Simulation summary

Calculations on a free-standing (011) slab of polar orthorhombic (Pca21) HfO2 with 8 cation layers (polar axis along c, under -3% biaxial strain, clean surfaces) with HSE06 on r2SCAN+rVV10 geometries (remark: not checked against measurements; includes the effect of the field from its faces' net charge; it may have no barrier to the lower form; only metastable) yield an excess energy per surface area (mean of both faces, relative to the equally strained crystal) of 2.042 J/m² and an energy relative to the bulk monoclinic (P21/c) phase without strain of 712.7 meV per cation.
Calculations on a free-standing (001) slab of polar orthorhombic (Pca21) ZrO2 with 6 cation layers (polar axis along c, uptake of 1 HF per face per 27 Å² cell, face polarity as cut) with HSE06 on r2SCAN+rVV10 geometries (remark: not checked against measurements; the film left that phase as it relaxed, and what it became depends on the search) yield an excess energy per surface area (mean of both faces, relative to the crystal and free HF at 0 K) of -0.025 J/m² and an energy relative to the bulk monoclinic (P21/c) phase and free HF at 0 K of 55.8 meV per cation.